DFT results

* Sn2MgSrSe4 in Cmmm: r²SCAN-L R at 589 nm 49.44 %, refractive index at 589 nm 3.823, 589 nm extinction coefficient 2.643, refractive index at 193 nm 1.535, 193 nm extinction coefficient 1.804
* Cd5Se4Te in I4/mmm, on the lattice of Sn5Se4Te: DFT (r2SCAN) R at 589 nm 34.64 %, refractive index at 589 nm 3.585, 589 nm extinction coefficient 0.958, refractive index at 193 nm 1.326, 193 nm extinction coefficient 1.438
* Hf4Sr4O11 in Amm2, at the lattice parameters of Sr4Ti4O11: hybrid DFT (HSE06) R at 589 nm 19.34 %, refractive index at 589 nm 2.506, 589 nm extinction coefficient 0.366, refractive index at 193 nm 2.517, 193 nm extinction coefficient 0.388
* Ge5C3 in P-4m2: TPSS R at 589 nm 34.65 %, refractive index at 589 nm 3.136, 589 nm extinction coefficient 1.444, refractive index at 193 nm 1.256, 193 nm extinction coefficient 2.801
* MnMg7O8 in P4/mmm, uniaxial ε_[110] = +1%, ε_⊥ = 0: hybrid DFT (HSE06) R at 589 nm 6.169 %, refractive index at 589 nm 1.661, 589 nm extinction coefficient 0.000, refractive index at 193 nm 1.878, 193 nm extinction coefficient 0.042
* Co3Ir3Mo2 in Pm: DFT (r2SCAN) R at 589 nm 65.41 %, refractive index at 589 nm 5.480, 589 nm extinction coefficient 4.623, refractive index at 193 nm 1.043, 193 nm extinction coefficient 2.526
* V2WC in Cmcm, at the lattice parameters of NbV2C: DFT (r2SCAN) R at 589 nm 56.96 %, refractive index at 589 nm 3.631, 589 nm extinction coefficient 3.507, refractive index at 193 nm 1.816, 193 nm extinction coefficient 2.536
* HfTiRhAg3 in P4mm: v2-sregTM R at 589 nm 50.69 %, refractive index at 589 nm 3.204, 589 nm extinction coefficient 2.884, refractive index at 193 nm 1.330, 193 nm extinction coefficient 2.383
* Mg3IrO6 in R-3, +2% biaxial strain in the (0001) plane: OFR2 R at 589 nm 32.38 %, refractive index at 589 nm 1.385, 589 nm extinction coefficient 1.583, refractive index at 193 nm 1.820, 193 nm extinction coefficient 1.334
* HNiS2 in Pmn21, at the lattice parameters of HRhS2: rev-vdW-DF2 R at 589 nm 44.43 %, refractive index at 589 nm 2.265, 589 nm extinction coefficient 2.376, refractive index at 193 nm 1.684, 193 nm extinction coefficient 0.909
* Ga3NbSc4 in I4/mmm: DFT (r2SCAN) R at 589 nm 56.77 %, refractive index at 589 nm 3.248, 589 nm extinction coefficient 3.466, refractive index at 193 nm 1.185, 193 nm extinction coefficient 2.277
* Sn2IrCa in Cmcm: DFT (r2SCAN) R at 589 nm 45.89 %, refractive index at 589 nm 3.153, 589 nm extinction coefficient 2.462, refractive index at 193 nm 1.563, 193 nm extinction coefficient 2.283
* Co8Ru in I4/mmm: DFT-PBEsol R at 589 nm 68.10 %, refractive index at 589 nm 3.036, refractive index at 193 nm 1.108
* Ga2Al4Sb5P in P3m1: DFT-PBEsol R at 589 nm 41.75 %, refractive index at 589 nm 4.581, 589 nm extinction coefficient 0.554, refractive index at 193 nm 0.826, 193 nm extinction coefficient 2.280
* CsCl-type IrTi, at 8 GPa: DFT-PBEsol R at 589 nm 43.18 %, 589 nm extinction coefficient 2.160, refractive index at 193 nm 1.081
* Cu2ZnGeSe4 in Pmn21, on the lattice of Cu2ZnSiSe4: DFT-PBEsol R at 589 nm 31.80 %, refractive index at 589 nm 3.350, 589 nm extinction coefficient 0.853, refractive index at 193 nm 1.981, 193 nm extinction coefficient 2.250